Task: estimate the SevenNet-0 (machine-learned potential) result for Ba$_2$InSnP in P2$_1$/m.
Answer: volume 34.7 Å³/atom